| formula | space group | functional | result |
|---|---|---|---|
| MnVF5·2H2O | Imma | r2SCAN+U | magnitude of the V quadrupole coupling constant 11.8 MHz; highest pure quadrupole resonance frequency of vanadium 2.54 MHz; EFG Vzz (O) -15.9 ×10²¹ V/m²; O-site field-gradient asymmetry parameter 0.61; magnitude of the O quadrupole coupling constant 9.86 MHz; highest pure quadrupole resonance frequency of oxygen 2.78 MHz |
| tetragonal Fr₂K₂OI₂ | I4/mmm | r2SCAN+SOC | spin splitting of the valence band 0.00 meV; α (VB spin splitting) 0.00 eV Å; spin-splitting energy ΔE (CB) 0.00 meV; linear spin-splitting coefficient of the conduction band 0.00 eV Å |
| tetragonal Sr₂NiPt₃Al₄ | P-4m2 | DFT (r2SCAN) | shortest Ni–Al distance 2.47 angstrom; shortest Pt–Al distance 2.47 angstrom; shortest Sr–Ni distance 3.28 angstrom |
| orthorhombic CsEuSiS₄ | P2₁2₁2₁ | r2SCAN+rVV10 | ⟨q_Bader⟩(Cs) 0.84 e; ⟨q_Bader⟩(Eu) 1.80 e; ⟨q_Bader⟩(Si) 2.71 e; ⟨q_Bader⟩(S) -1.34 e |
| tetragonal ScMnFeSi₂ | I-4m2 | DFT (r2SCAN) | mean Bader atomic volume of scandium 10.9 Å³; mean Bader atomic volume of manganese 12.4 Å³; mean Bader atomic volume of iron 13.2 Å³; mean Bader atomic volume of silicon 17.6 Å³ |
| tetragonal ScZrCoRu | P4mm | DFT (r2SCAN) | Sc-3d N(EF) per eV per Sc atom 0.30; Zr-4d N(EF) per eV per Zr atom 0.27; Co-3d N(EF) per eV per Co atom 0.18; Ru-4d N(EF) per eV per Ru atom 0.23 |
| tetragonal VNi₇As₂ | I4/mmm | DFT (r2SCAN) | maximum spin moment within an atomic sphere 0.73 μB |
| monoclinic bismuth oxyfluoride | P2₁/c | DFT (r2SCAN) | ΔHf -1.92 eV per atom |